Calculated properties

LaScAl2 (P4/mmm), (110) surface, 7.5 Å film; r2SCAN+SOC; density of electronic states g(E) within roughly 0.2 eV on either side of the Fermi level: 1.000 states/eV per atom
AsCuPdSbSr(100) surface (P4/nmm, no. 129), d_slab = 4.5 Å; r2SCAN meta-GGA (remark: doubtful); density of electronic states g(E) within roughly 0.2 eV on either side of the Fermi level: 0.422 states/eV per atom
intermetallic Mg7InSn2(100) surface (I4/mmm, no. 139), d_slab = 7.2 Å; r2SCAN meta-GGA; density of electronic states g(E) within roughly 0.2 eV on either side of the Fermi level: 0.278 states/eV per atom
intermetallic Pt4Au(101) surface (I4/m, no. 87), d_slab = 10.0 Å; r2SCAN meta-GGA; density of electronic states g(E) within roughly 0.2 eV on either side of the Fermi level: 1.373 states/eV per atom
intermetallic Ru4Ir(10-11) surface (R-3m, no. 166), d_slab = 4.6 Å; BEEF-vdW; density of electronic states g(E) within roughly 0.2 eV on either side of the Fermi level: 1.319 states/eV per atom
Hf4ZrC5 (I4/m), (110) surface, 5.2 Å film; HSEsol; density of electronic states g(E) within roughly 0.2 eV on either side of the Fermi level: 0.072 states/eV per atom
intermetallic InBi(100) surface (I4/m, no. 87), d_slab = 12.0 Å; r2SCAN meta-GGA; density of electronic states g(E) within roughly 0.2 eV on either side of the Fermi level: 0.546 states/eV per atom
intermetallic Ba2Cd(110) surface (I4/mmm, no. 139), d_slab = 8.9 Å; DFT (PBEsol); density of electronic states g(E) within roughly 0.2 eV on either side of the Fermi level: 1.161 states/eV per atom